Simulation summary

compound, symmetry, theory, remark, result
Sc₃In₂YO₆, C2/m, r²SCAN, -, "near-Fermi-level density of states (DOS, window half-width ≈ 0.4 eV) 0.319 states/eV per atom; maximum zone-centre phonon frequency ω_max of the modelled cell 621.5 cm⁻¹; alloy formation enthalpy from the R3̄m parent compounds YScO₂ and InScO₂ 22.32 meV atom⁻¹"
ScGd₃O, Pm3̄m, LDA+U, not the ground state, net spin moment 4.37 μB per atom
NbAl₂KO₆, C2/m, LDA, doubtful, harmonic mean of the directional hole effective masses 1.614 m₀
Ga₆ZnSiN₈, P4̄2m, PBEsol, -, total (electronic + ionic) dielectric constant 10.9